Relaxed structures from a DFT study of a Si vacancy near the interface of pseudomorphic Ge on Si(001)

They can include metastable forms and reference structures, such as a clean host or a free molecule. Learned potentials proposed many of the starting structures, and made any amorphous part.

A periodic cell (Ge120Si119), relaxed in HSE06:
239
Lattice="12.174 0 0 0 12.174 0 0 0 33.8162" pbc="T T T"
Ge 7.911 0.608 0.693
Ge 11.562 1.826 0.693
Ge 3.043 3.044 0.693
Ge 6.695 4.262 0.693
Ge 10.344 5.478 0.693
Ge 1.825 6.696 0.693
Ge 5.479 7.915 0.692
Ge 9.127 9.13 0.691
Ge 0.607 10.348 0.693
Ge 4.261 11.566 0.693
Ge 12.171 0 2.164
Ge 3.652 1.218 2.164
Ge 7.303 2.435 2.163
Ge 10.954 3.652 2.164
Ge 2.435 4.87 2.164
Ge 6.088 6.09 2.164
Ge 9.736 7.305 2.165
Ge 1.216 8.522 2.165
Ge 4.869 9.74 2.165
Ge 8.518 10.955 2.164
Ge 1.825 0.609 3.628
Ge 5.478 1.826 3.63
Ge 9.127 3.044 3.63
Ge 0.607 4.262 3.628
Ge 4.262 5.478 3.629
Ge 7.912 6.698 3.634
Ge 11.563 7.914 3.63
Ge 3.043 9.13 3.63
Ge 6.693 10.346 3.634
Ge 10.344 11.566 3.629
Ge 6.086 0.001 5.1
Ge 9.735 1.218 5.098
Ge 1.216 2.435 5.094
Ge 4.871 3.652 5.098
Ge 8.519 4.87 5.1
Ge 12.171 6.087 5.097
Ge 3.652 7.304 5.098
Ge 7.303 8.522 5.107
Ge 10.953 9.741 5.098
Ge 2.434 10.957 5.097
Ge 7.91 0.61 6.57
Ge 11.563 1.829 6.561
Ge 3.043 3.041 6.561
Ge 6.696 4.26 6.57
Ge 10.345 5.481 6.566
Ge 1.825 6.695 6.561
Ge 5.476 7.906 6.572
Ge 9.13 9.138 6.572
Ge 0.607 10.35 6.561
Ge 4.26 11.563 6.566
Ge 12.172 0.004 8.028
Ge 3.65 1.216 8.033
Ge 7.303 2.435 8.042
Ge 10.955 3.654 8.033
Ge 2.433 4.866 8.028
Ge 6.08 6.077 8.046
Ge 9.734 7.306 8.034
Ge 1.216 8.522 8.026
Ge 4.872 9.738 8.034
Ge 8.525 10.966 8.046
Ge 1.821 0.609 9.498
Ge 5.472 1.825 9.506
Ge 9.134 3.045 9.506
Ge 0.611 4.261 9.497
Ge 4.25 5.462 9.511
Ge 7.91 6.698 9.506
Ge 11.565 7.915 9.494
Ge 3.041 9.128 9.494
Ge 6.696 10.346 9.506
Ge 10.356 11.582 9.511
Ge 9.76 1.238 10.991
Ge 1.216 2.435 10.971
Ge 4.845 3.632 10.991
Ge 8.521 4.871 10.971
Ge 0.005 6.089 10.96
Ge 3.646 7.302 10.962
Ge 7.303 8.522 10.98
Ge 10.96 9.742 10.962
Ge 2.426 10.955 10.96
Ge 6.085 12.173 10.971
Ge 7.922 0.607 12.426
Ge 6.684 4.262 12.425
Ge 10.361 5.477 12.429
Ge 1.825 6.7 12.434
Ge 5.462 7.918 12.435
Ge 9.144 9.125 12.435
Ge 0.607 10.343 12.434
Ge 4.244 11.567 12.428
Ge 11.588 1.86 12.477
Ge 3.018 3.009 12.477
Ge 7.303 2.435 13.879
Ge 2.43 4.876 13.908
Ge 6.082 6.092 13.891
Ge 9.776 7.299 13.899
Ge 1.216 8.522 13.91
Ge 4.83 9.745 13.899
Ge 8.525 10.952 13.891
Ge 0.002 12.167 13.908
Ge 3.607 1.16 13.956
Ge 10.998 3.709 13.955
Ge 5.474 1.816 15.338
Ge 9.132 3.053 15.339
Ge 7.932 6.689 15.32
Ge 6.674 10.355 15.319
Ge 4.259 5.475 15.362
Ge 11.588 7.912 15.401
Ge 3.019 9.13 15.401
Ge 10.348 11.567 15.364
Ge 1.779 0.506 15.463
Ge 0.652 4.361 15.462
Ge 7.303 8.522 16.744
Ge 9.714 1.222 16.804
Ge 1.216 2.434 16.826
Ge 4.892 3.647 16.803
Ge 8.563 4.886 16.801
Ge 6.043 12.157 16.801
Ge 3.657 7.299 16.851
Ge 10.95 9.742 16.852
Ge 0.146 6.25 17.025
Ge 2.286 10.791 17.027
Si 7.879 0.602 18.196
Si 11.549 1.812 18.2
Si 3.057 3.057 18.2
Si 6.727 4.268 18.197
Si 10.388 5.512 18.219
Si 5.527 7.907 18.165
Si 9.078 9.137 18.165
Si 4.218 11.531 18.219
Si 2.005 6.988 18.558
Si 0.427 10.051 18.564
Si 7.303 2.435 19.547
Si 6.118 6.092 19.54
Si 9.742 7.354 19.526
Si 4.861 9.69 19.527
Si 8.487 10.952 19.54
Si 3.635 1.212 19.551
Si 10.971 3.658 19.551
Si 2.489 4.903 19.559
Si 12.118 12.14 19.561
Si 11.668 8.207 20.586
Si 2.932 8.842 20.586
Si 1.796 0.575 20.879
Si 5.476 1.806 20.895
Si 9.13 3.065 20.894
Si 0.636 4.295 20.878
Si 4.321 5.43 20.92
Si 7.935 6.717 20.901
Si 6.67 10.328 20.9
Si 10.284 11.615 20.921
Si 0.055 6.266 22.054
Si 2.378 10.78 22.056
Si 1.216 2.436 22.234
Si 8.539 4.895 22.243
Si 3.667 7.281 22.198
Si 10.937 9.766 22.201
Si 6.066 12.15 22.243
Si 9.703 1.255 22.269
Si 4.903 3.616 22.269
Si 7.302 8.523 22.253
Si 10.411 5.569 23.495
Si 1.827 6.71 23.544
Si 0.604 10.335 23.544
Si 4.195 11.477 23.497
Si 7.885 0.611 23.61
Si 11.563 1.842 23.592
Si 3.043 3.03 23.592
Si 6.721 4.261 23.61
Si 5.47 7.915 23.582
Si 9.134 9.131 23.583
Si 3.627 1.159 24.895
Si 10.979 3.713 24.894
Si 2.421 4.876 24.92
Si 6.079 6.088 24.943
Si 9.751 7.313 24.933
Si 1.216 8.523 24.924
Si 4.854 9.732 24.934
Si 8.526 10.957 24.944
Si 0.01 12.17 24.921
Si 7.303 2.436 24.967
Si 1.822 0.6 26.296
Si 5.453 1.799 26.277
Si 9.152 3.072 26.276
Si 0.61 4.272 26.295
Si 4.246 5.48 26.29
Si 7.916 6.698 26.29
Si 11.572 7.918 26.297
Si 3.033 9.127 26.297
Si 6.689 10.347 26.29
Si 10.359 11.566 26.291
Si 9.756 1.233 27.638
Si 1.216 2.436 27.649
Si 4.849 3.638 27.638
Si 8.52 4.874 27.654
Si 0 6.092 27.661
Si 3.646 7.303 27.659
Si 7.303 8.523 27.652
Si 10.96 9.742 27.659
Si 2.432 10.953 27.661
Si 6.085 12.171 27.655
Si 7.921 0.619 28.999
Si 11.569 1.829 29.017
Si 3.036 3.042 29.017
Si 6.685 4.252 28.999
Si 10.345 5.482 29.018
Si 1.823 6.697 29.025
Si 5.476 7.911 29.014
Si 9.129 9.134 29.014
Si 0.608 10.348 29.025
Si 4.26 11.563 29.019
Si 0 0.003 30.382
Si 3.65 1.217 30.378
Si 7.303 2.436 30.37
Si 10.955 3.654 30.378
Si 2.431 4.868 30.382
Si 6.082 6.08 30.369
Si 9.736 7.308 30.379
Si 1.216 8.522 30.385
Si 4.869 9.737 30.379
Si 8.523 10.965 30.37
Si 1.826 0.61 31.744
Si 5.479 1.826 31.738
Si 9.127 3.044 31.738
Si 0.606 4.261 31.744
Si 4.26 5.477 31.74
Si 7.908 6.693 31.735
Si 11.562 7.914 31.744
Si 3.044 9.131 31.744
Si 6.697 10.352 31.736
Si 10.346 11.568 31.741
Si 6.086 0.001 33.097
Si 9.736 1.219 33.098
Si 1.216 2.435 33.101
Si 4.87 3.652 33.098
Si 8.52 4.87 33.097
Si 12.171 6.088 33.102
Si 3.652 7.304 33.1
Si 7.303 8.522 33.093
Si 10.954 9.741 33.1
Si 2.434 10.957 33.102

A periodic cell (Ge120Si119, charge -1, net moment 1 μB), relaxed in HSE06:
239
Lattice="12.174 0 0 0 12.174 0 0 0 33.8162" pbc="T T T"
Ge 7.907 0.615 0.692
Ge 11.559 1.832 0.692
Ge 3.037 3.051 0.692
Ge 6.689 4.268 0.691
Ge 10.342 5.485 0.692
Ge 1.819 6.704 0.692
Ge 5.471 7.921 0.692
Ge 9.124 9.137 0.691
Ge 0.602 10.355 0.692
Ge 4.254 11.573 0.691
Ge 12.167 0.006 2.16
Ge 3.646 1.224 2.159
Ge 7.299 2.442 2.158
Ge 10.951 3.658 2.159
Ge 2.427 4.878 2.159
Ge 6.08 6.094 2.158
Ge 9.733 7.312 2.159
Ge 1.212 8.53 2.16
Ge 4.863 9.748 2.159
Ge 8.515 10.962 2.159
Ge 1.819 0.616 3.621
Ge 5.473 1.833 3.619
Ge 9.125 3.049 3.619
Ge 0.602 4.268 3.621
Ge 4.253 5.487 3.619
Ge 7.906 6.703 3.619
Ge 11.559 7.921 3.621
Ge 3.038 9.14 3.621
Ge 6.689 10.355 3.621
Ge 10.341 11.57 3.621
Ge 6.082 0.008 5.085
Ge 9.731 1.222 5.084
Ge 1.211 2.442 5.085
Ge 4.862 3.659 5.081
Ge 8.517 4.877 5.081
Ge 12.167 6.095 5.085
Ge 3.648 7.314 5.084
Ge 7.297 8.528 5.085
Ge 10.95 9.745 5.087
Ge 2.428 10.965 5.087
Ge 11.557 1.83 6.545
Ge 3.039 3.049 6.547
Ge 6.689 4.268 6.541
Ge 10.34 5.487 6.547
Ge 1.822 6.706 6.545
Ge 9.123 9.136 6.549
Ge 4.256 11.574 6.549
Ge 7.906 0.616 6.551
Ge 5.473 7.92 6.551
Ge 0.602 10.355 6.551
Ge 12.168 0.009 8.014
Ge 3.65 1.226 8.016
Ge 7.294 2.448 8.011
Ge 10.945 3.657 8.005
Ge 2.433 4.879 8.005
Ge 6.085 6.089 8.01
Ge 9.729 7.311 8.016
Ge 1.21 8.528 8.014
Ge 4.863 9.748 8.014
Ge 8.516 10.963 8.014
Ge 1.824 0.613 9.477
Ge 5.475 1.836 9.484
Ge 9.116 3.064 9.473
Ge 0.602 4.268 9.457
Ge 4.263 5.473 9.472
Ge 7.904 6.701 9.484
Ge 11.555 7.923 9.477
Ge 3.039 9.135 9.477
Ge 6.69 10.355 9.479
Ge 10.34 11.575 9.477
Ge 6.092 0.008 10.947
Ge 9.723 1.237 10.928
Ge 1.217 2.453 10.925
Ge 12.162 6.083 10.925
Ge 3.656 7.3 10.928
Ge 7.287 8.528 10.947
Ge 10.953 9.752 10.943
Ge 2.426 10.959 10.943
Ge 4.862 3.655 10.957
Ge 8.517 4.882 10.957
Ge 7.918 0.619 12.416
Ge 11.55 1.869 12.369
Ge 3.03 3.036 12.416
Ge 6.689 4.268 12.424
Ge 10.349 5.501 12.416
Ge 1.829 6.667 12.369
Ge 5.461 7.917 12.416
Ge 9.119 9.145 12.404
Ge 0.603 10.355 12.414
Ge 4.26 11.566 12.404
Ge 12.143 0.052 13.822
Ge 1.236 8.485 13.822
Ge 3.621 1.195 13.879
Ge 7.289 2.432 13.888
Ge 10.95 3.668 13.875
Ge 2.429 4.868 13.875
Ge 6.09 6.105 13.888
Ge 9.758 7.342 13.879
Ge 4.854 9.748 13.884
Ge 8.526 10.962 13.884
Ge 1.778 0.564 15.338
Ge 5.441 1.815 15.34
Ge 9.127 3.036 15.341
Ge 0.602 4.268 15.348
Ge 4.252 5.501 15.342
Ge 7.938 6.721 15.34
Ge 11.602 7.973 15.339
Ge 2.994 9.162 15.336
Ge 6.69 10.355 15.344
Ge 10.385 11.548 15.336
Ge 9.701 1.185 16.798
Ge 1.163 2.404 16.796
Ge 4.841 3.656 16.796
Ge 8.537 4.88 16.796
Ge 0.042 6.133 16.796
Ge 3.678 7.352 16.798
Ge 7.466 8.589 16.811
Ge 11.435 9.913 16.831
Ge 1.945 10.798 16.83
Ge 5.913 12.122 16.81
Si 7.825 0.573 18.18
Si 11.559 1.695 18.242
Si 2.994 3.059 18.191
Si 6.689 4.268 18.185
Si 10.385 5.477 18.191
Si 1.82 6.841 18.242
Si 5.553 7.963 18.18
Si 9.404 9.225 18.176
Si 3.975 11.485 18.176
Si 3.576 1.205 19.535
Si 7.282 2.426 19.529
Si 10.967 3.609 19.521
Si 2.411 4.928 19.521
Si 6.097 6.11 19.53
Si 9.803 7.331 19.535
Si 1.146 8.778 19.481
Si 4.821 9.746 19.537
Si 8.557 10.964 19.537
Si 0.057 11.932 19.481
Si 1.756 0.591 20.89
Si 5.442 1.812 20.868
Si 9.125 3.04 20.879
Si 0.602 4.268 20.888
Si 4.253 5.496 20.879
Si 7.936 6.724 20.868
Si 11.623 7.944 20.89
Si 2.997 9.12 20.892
Si 6.689 10.355 20.858
Si 10.381 11.589 20.892
Si 6.086 0.003 22.233
Si 9.739 1.225 22.249
Si 1.205 2.437 22.244
Si 4.854 3.654 22.225
Si 8.524 4.882 22.225
Si -0.001 6.099 22.244
Si 3.639 7.311 22.25
Si 7.292 8.533 22.233
Si 10.941 9.745 22.248
Si 2.437 10.965 22.248
Si 7.908 0.62 23.597
Si 11.557 1.843 23.608
Si 3.034 3.05 23.596
Si 6.689 4.268 23.578
Si 10.344 5.486 23.597
Si 1.821 6.693 23.608
Si 5.471 7.917 23.597
Si 9.117 9.14 23.6
Si 0.602 10.355 23.599
Si 4.261 11.57 23.6
Si 12.169 0.008 24.957
Si 3.652 1.226 24.954
Si 7.296 2.447 24.951
Si 10.947 3.664 24.964
Si 2.431 4.871 24.964
Si 6.083 6.089 24.951
Si 9.726 7.31 24.954
Si 1.21 8.528 24.957
Si 4.867 9.744 24.957
Si 8.511 10.966 24.957
Si 1.823 0.617 26.312
Si 5.473 1.839 26.314
Si 9.12 3.052 26.315
Si 0.602 4.268 26.319
Si 4.258 5.484 26.315
Si 7.905 6.697 26.314
Si 11.556 7.919 26.312
Si 3.038 9.137 26.313
Si 6.689 10.355 26.318
Si 10.341 11.573 26.313
Si 6.08 0.01 27.672
Si 9.73 1.224 27.672
Si 1.212 2.441 27.674
Si 4.864 3.661 27.676
Si 8.514 4.875 27.677
Si 12.167 6.096 27.674
Si 3.648 7.312 27.672
Si 7.298 8.526 27.672
Si 10.949 9.746 27.671
Si 2.43 10.964 27.671
Si 7.906 0.616 29.032
Si 11.558 1.832 29.03
Si 3.037 3.052 29.032
Si 6.689 4.268 29.035
Si 10.342 5.484 29.032
Si 1.821 6.704 29.03
Si 5.473 7.921 29.032
Si 9.124 9.136 29.03
Si 0.602 10.355 29.028
Si 4.254 11.574 29.03
Si 12.167 0.006 30.388
Si 3.645 1.225 30.39
Si 7.298 2.441 30.391
Si 10.951 3.658 30.39
Si 2.428 4.878 30.389
Si 6.08 6.095 30.391
Si 9.733 7.311 30.39
Si 1.212 8.53 30.388
Si 4.864 9.748 30.388
Si 8.515 10.962 30.388
Si 1.819 0.616 31.747
Si 5.471 1.833 31.749
Si 9.125 3.05 31.749
Si 0.602 4.268 31.749
Si 4.254 5.486 31.749
Si 7.907 6.703 31.749
Si 11.56 7.92 31.747
Si 3.037 9.139 31.747
Si 6.689 10.355 31.748
Si 10.341 11.571 31.747
Si 6.081 0.007 33.102
Si 9.733 1.223 33.102
Si 1.211 2.442 33.102
Si 4.863 3.659 33.102
Si 8.516 4.877 33.102
Si 12.167 6.095 33.102
Si 3.645 7.313 33.102
Si 7.298 8.529 33.102
Si 10.951 9.746 33.102
Si 2.428 10.964 33.102

A periodic cell (Ge120Si119, charge -2), relaxed in HSE06:
239
Lattice="12.174 0 0 0 12.174 0 0 0 33.8162" pbc="T T T"
Ge 7.908 0.617 0.69
Ge 11.559 1.835 0.69
Ge 3.038 3.051 0.689
Ge 6.691 4.269 0.691
Ge 10.344 5.486 0.692
Ge 1.823 6.703 0.692
Ge 5.476 7.921 0.691
Ge 9.127 9.139 0.691
Ge 0.605 10.356 0.691
Ge 4.256 11.573 0.691
Ge 12.169 0.006 2.16
Ge 3.648 1.223 2.161
Ge 7.301 2.441 2.161
Ge 10.954 3.658 2.163
Ge 2.433 4.875 2.162
Ge 6.085 6.093 2.162
Ge 9.737 7.311 2.162
Ge 1.214 8.527 2.162
Ge 4.865 9.744 2.162
Ge 8.517 10.962 2.162
Ge 1.825 0.605 3.625
Ge 5.477 1.823 3.626
Ge 9.13 3.041 3.626
Ge 0.611 4.256 3.627
Ge 4.262 5.475 3.628
Ge 7.914 6.693 3.628
Ge 11.566 7.909 3.628
Ge 3.042 9.126 3.628
Ge 6.693 10.343 3.628
Ge 10.347 11.563 3.626
Ge 9.74 1.213 5.093
Ge 1.222 2.428 5.097
Ge 4.872 3.646 5.097
Ge 8.524 4.864 5.096
Ge 0.004 6.079 5.096
Ge 3.651 7.297 5.098
Ge 7.302 8.514 5.098
Ge 10.956 9.734 5.093
Ge 2.433 10.951 5.094
Ge 6.085 12.168 5.093
Ge 7.916 0.595 6.558
Ge 11.569 1.813 6.56
Ge 3.051 3.026 6.567
Ge 6.701 4.248 6.563
Ge 10.355 5.461 6.562
Ge 1.83 6.677 6.568
Ge 5.479 7.895 6.567
Ge 9.133 9.118 6.56
Ge 0.61 10.333 6.561
Ge 4.261 11.552 6.561
Ge 3.663 1.198 8.039
Ge 7.313 2.418 8.029
Ge 10.964 3.633 8.034
Ge 2.439 4.846 8.037
Ge 6.085 6.064 8.037
Ge 9.747 7.288 8.024
Ge 1.22 8.505 8.031
Ge 4.868 9.724 8.029
Ge 8.526 10.943 8.028
Ge 0.004 12.159 8.028
Ge 1.831 0.583 9.497
Ge 5.498 1.8 9.505
Ge 9.142 3.01 9.5
Ge 0.616 4.23 9.509
Ge 4.263 5.44 9.513
Ge 7.923 6.673 9.488
Ge 11.569 7.891 9.498
Ge 3.048 9.105 9.499
Ge 6.699 10.331 9.49
Ge 10.356 11.541 9.496
Ge 7.312 8.502 10.947
Ge 9.757 1.185 10.977
Ge 1.222 2.396 10.98
Ge 4.867 3.605 10.988
Ge 8.526 4.841 10.952
Ge 0.008 6.062 10.966
Ge 3.651 7.274 10.967
Ge 10.97 9.718 10.966
Ge 2.438 10.931 10.966
Ge 6.119 12.151 10.978
Ge 6.709 4.228 12.427
Ge 10.35 5.442 12.421
Ge 1.826 6.673 12.442
Ge 5.491 7.888 12.412
Ge 9.132 9.109 12.418
Ge 0.622 10.31 12.443
Ge 4.274 11.55 12.417
Ge 7.956 0.556 12.465
Ge 11.582 1.767 12.461
Ge 3.042 2.974 12.466
Ge 7.323 2.403 13.896
Ge 10.967 3.617 13.891
Ge 2.432 4.827 13.893
Ge 6.088 6.061 13.882
Ge 9.745 7.278 13.869
Ge 1.228 8.493 13.926
Ge 4.882 9.72 13.862
Ge 3.622 1.13 13.955
Ge 8.603 10.906 13.954
Ge 0.023 12.113 13.951
Ge 5.481 1.809 15.342
Ge 4.255 5.472 15.342
Ge 7.918 6.678 15.336
Ge 6.702 10.337 15.329
Ge 9.158 2.986 15.366
Ge 0.616 4.201 15.366
Ge 11.527 7.919 15.359
Ge 3.064 9.188 15.354
Ge 1.837 0.428 15.486
Ge 10.456 11.402 15.483
Ge 9.797 1.142 16.826
Ge 1.225 2.356 16.826
Ge 4.861 3.645 16.798
Ge 8.539 4.844 16.8
Ge 0.017 6.074 16.782
Ge 3.619 7.316 16.776
Ge 7.295 8.514 16.797
Ge 6.097 12.167 16.802
Ge 11.237 9.632 17.082
Ge 2.265 10.721 17.087
Si 7.931 0.59 18.202
Si 3.009 3.129 18.206
Si 6.69 4.271 18.193
Si 10.377 5.433 18.197
Si 1.719 6.993 18.184
Si 5.443 7.948 18.184
Si 9.153 9.105 18.158
Si 4.233 11.595 18.162
Si 11.643 1.615 18.262
Si 0.966 9.263 19.079
Si 3.626 1.261 19.534
Si 7.304 2.436 19.535
Si 10.993 3.557 19.522
Si 2.371 5.047 19.479
Si 6.067 6.118 19.526
Si 9.735 7.295 19.538
Si 4.855 9.8 19.542
Si 8.546 10.931 19.543
Si 0.119 11.83 19.569
Si 11.614 8.107 20.712
Si 2.879 9.268 20.713
Si 1.797 0.647 20.896
Si 5.457 1.862 20.883
Si 9.133 3.059 20.884
Si 0.599 4.33 20.861
Si 4.212 5.548 20.861
Si 7.898 6.715 20.883
Si 6.695 10.373 20.886
Si 10.363 11.59 20.901
Si 12.165 6.23 22.121
Si 3.562 7.43 22.126
Si 6.078 0.032 22.239
Si 9.729 1.241 22.241
Si 1.211 2.5 22.222
Si 4.843 3.71 22.217
Si 8.513 4.896 22.23
Si 7.288 8.548 22.239
Si 10.92 9.757 22.242
Si 2.443 11.009 22.238
Si 10.361 5.561 23.531
Si 1.801 6.756 23.539
Si 5.41 7.968 23.534
Si 7.901 0.646 23.597
Si 11.56 1.876 23.58
Si 3.032 3.089 23.588
Si 6.675 4.301 23.579
Si 9.107 9.157 23.606
Si 0.595 10.388 23.572
Si 4.257 11.601 23.604
Si 12.165 0.04 24.935
Si 3.643 1.26 24.947
Si 7.284 2.476 24.945
Si 10.952 3.722 24.91
Si 2.416 4.931 24.918
Si 6.046 6.141 24.911
Si 9.723 7.333 24.947
Si 1.201 8.563 24.932
Si 4.859 9.771 24.948
Si 8.505 10.99 24.953
Si 1.815 0.644 26.3
Si 5.465 1.863 26.31
Si 9.125 3.096 26.279
Si 0.599 4.306 26.286
Si 4.24 5.519 26.29
Si 7.882 6.729 26.285
Si 11.554 7.947 26.298
Si 3.028 9.161 26.299
Si 6.683 10.376 26.31
Si 10.34 11.603 26.298
Si 9.729 1.262 27.647
Si 6.073 0.031 27.664
Si 1.204 2.475 27.651
Si 4.851 3.692 27.658
Si 8.499 4.905 27.651
Si 12.163 6.121 27.659
Si 3.64 7.337 27.661
Si 7.295 8.549 27.663
Si 10.947 9.773 27.659
Si 2.424 10.988 27.659
Si 7.907 0.64 29.013
Si 11.555 1.858 29.013
Si 3.03 3.073 29.018
Si 6.682 4.288 29.018
Si 10.332 5.508 29.012
Si 1.816 6.722 29.021
Si 5.469 7.938 29.022
Si 9.124 9.156 29.02
Si 0.6 10.375 29.02
Si 4.249 11.591 29.023
Si 12.164 0.028 30.376
Si 3.64 1.244 30.379
Si 7.293 2.459 30.378
Si 10.943 3.68 30.376
Si 2.424 4.894 30.382
Si 6.078 6.111 30.383
Si 9.731 7.329 30.381
Si 1.209 8.546 30.381
Si 4.861 9.763 30.382
Si 8.515 10.984 30.376
Si 1.817 0.628 31.741
Si 5.47 1.844 31.74
Si 9.121 3.062 31.739
Si 0.598 4.28 31.74
Si 4.253 5.495 31.743
Si 7.907 6.714 31.742
Si 11.559 7.931 31.743
Si 3.037 9.148 31.743
Si 6.691 10.368 31.74
Si 10.341 11.585 31.739
Si 6.08 0.016 33.097
Si 9.731 1.234 33.097
Si 1.208 2.452 33.097
Si 4.863 3.667 33.098
Si 8.515 4.885 33.099
Si 12.168 6.103 33.1
Si 3.646 7.319 33.099
Si 7.299 8.539 33.098
Si 10.95 9.756 33.097
Si 2.428 10.973 33.097
